First-principles data

SiO2 on (001)-oriented Si, Si dangling bond (backed by three Si, a model of the Pb1 centre) near the interface, 0.6 Å into the Si from interface 2, total charge 0, reaction: Si-H + H2S → Si-SH + H2; HISS (remark: one path at one site in one model; the reactants have a lower arrangement; not checked against measurements); energy of the initial state relative to the neutral passivated site alone and H2S in the gas 1.10 eV